HfO₂, tetragonal, S.G. P42/nmc, cation sites 6.25% In and 6.25% Ta, relaxed lattice parameters and positions (zero stress), one Hf₂₈In₂Ta₂O₆₄ SQS, no configurational averaging
functional: r2SCAN+rVV10
cell volume divided by the number of cation sites: 33.24 Å3

layered hexagonal (held flat) GaN with Ca on 8.33% of the cation sites and Ge on 8.33% of the cation sites, stress-free, one quasi-random Ga40Ca4Ge4N48 cell
functional: r2SCAN+rVV10
cell volume divided by the number of cation sites: 22.71 Å3
c/a ratio: 1.370

Mg-doped antipolar orthorhombic Pbca HfO₂ with 3.12% Mg on the cation sites and 1.56% charge-compensating O vacancies on the O sites, epitaxially strained to the (111) plane of the polar phase at +3% biaxial strain, in its own lowest-energy orientation, single Hf₃₁MgO₆₃ SQS
functional: r2SCAN+rVV10
cell volume divided by the number of cation sites: 34.21 Å3
average in-plane normal stress, (σ_1 + σ_2)/2, tension positive: 11.4 GPa

zinc- and hafnium-codoped wurtzite GaN, with 12.5% and 12.5% of cation sites occupied, respectively, σ = 0, Ga₃₆Zn₆Hf₆N₄₈ SQS (one configuration), homogeneous P reversal, wurtzite → h-BN-like → inverted wurtzite
functional: r2SCAN+rVV10
volume per cation site at the transition state: 23.06 Å3
axial ratio c/a of the saddle-point configuration: 1.397
calculated band gap E_g (at the transition state): 1.30 eV